First-principles data

With SevenNet-l3i5 (machine-learned potential), we obtain for orthorhombic Ag6 Ir2 Ru1 (No. 71) a formation energy of 0.50 eV/atom.
Calculations on rhombohedral Sr1 Zn3 (No. 166) with r²SCAN+SOC yield a formation energy of -0.24 eV/atom.
Calculations on orthorhombic Nb2 V1 W9 (No. 71) with DFT-r2SCAN yield a formation energy of -0.06 eV/atom.
Calculations on monoclinic Cu1 Rh1 Se4 (No. 10) with DFT-r2SCAN yield a formation energy of -0.34 eV/atom.
With r²SCAN+D3(BJ), we obtain for monoclinic Mo2 S5 Te1 W1 (No. 8) a formation energy of -0.89 eV/atom.
Calculations on orthorhombic Ag2 Ge1 S2 Se1 (No. 36) with WC (remark: doubtful: it includes the strain energy of another functional's geometry) yield a formation energy of -0.20 eV/atom.
With WC, we obtain for monoclinic ordered Cs0.5Rb0.5InBr2 (No. 5) (remark: doubtful: it includes the strain energy of another functional's geometry) a formation energy of -1.26 eV/atom.
Calculations on monoclinic C2 N3 Ti8 (No. 12) with DFT-HSE06 (remark: doubtful: it includes the strain energy of another functional's geometry) yield a formation energy of -1.31 eV/atom.
With mBEEF, we obtain for orthorhombic Ba1 Pd2 Sr2 (No. 36) (remark: doubtful: it includes the strain energy of another functional's geometry) a formation energy of -0.53 eV/atom.
Calculations on a 2D slab of monoclinic ordered In2S1.5Se1.5 (No. 6) (1-layer) with HSE06+D3(BJ) (remark: doubtful: it includes the strain energy of another functional's geometry) yield a formation energy of -0.59 eV/atom.
Calculations on trigonal ordered ZrNi2In0.5Ga0.5 (No. 164) with PET-OMat-S (machine-learned potential) yield a formation energy of -0.49 eV/atom.
Calculations on orthorhombic Al1 Ga1 Ru1 (No. 43) with WC (remark: doubtful: it includes the strain energy of another functional's geometry) yield a formation energy of -0.56 eV/atom.
With DFT-HSE06, we obtain for LaAgZn2 (Pnma) (remark: doubtful: it includes the strain energy of another functional's geometry) a formation energy of -0.33 eV/atom.
With DFT-PBEsol, we obtain for tetragonal Ca1 Ge1 Rh1 Si2 (No. 107) a formation energy of -0.66 eV/atom.
Calculations on monoclinic ordered Ga0.5Al0.5Sb0.75P0.25 (No. 6) with SevenNet-0 (machine-learned potential) yield a formation energy of -0.21 eV/atom.
Calculations on monoclinic B1 Li1 O3 Sr1 (No. 14) with rev-vdW-DF2 (remark: doubtful: it includes the strain energy of another functional's geometry) yield a formation energy of -2.83 eV/atom.
Calculations on tetragonal Pd3 Ti5 (No. 123) with DFT-r2SCAN yield a formation energy of -0.47 eV/atom.
Calculations on cubic Cu1 Rh1 Sn1 Ti1 (No. 216) with PET-OMat-S (machine-learned potential) yield a formation energy of -0.44 eV/atom.
Calculations on monoclinic Al1 Se4 W1 (No. 12) with DFT (LDA) yield a formation energy of -0.48 eV/atom.
Calculations on tetragonal In1 Ti8 (No. 139) with PET-MAD-S 1.6 (machine-learned potential) yield a formation energy of -0.07 eV/atom.
Calculations on WMo3Ru4 (P-6m2) with OFR2 (remark: doubtful: it includes the strain energy of another functional's geometry) yield a formation energy of 0.09 eV/atom.
Calculations on tetragonal Au1 Ni8 (No. 139) with r²SCAN+rVV10 (remark: doubtful: it includes the strain energy of another functional's geometry) yield a formation energy of 0.06 eV/atom.
Calculations on orthorhombic Al8 As1 N2 P4 Sb1 (No. 38) with DFT-HSE06 (remark: doubtful: it includes the strain energy of another functional's geometry) yield a formation energy of -0.65 eV/atom.
Calculations on stannite Cu2CdGeSe4 (I-42m) with DFT-PBEsol yield a formation energy of -0.32 eV/atom.